LuPd2Au [P42/mmc]; DFT-r2SCAN; volume: 17.2 Å³/atom